Compound  Symmetry  Functional  Enthalpy of mixing ΔH_mix from the P3m1 end members SnSi2C3 and SnGe2C3 [meV per atom]
Sn3SiGe5C9  #157  SevenNet-0 (machine-learned potential)  -0.969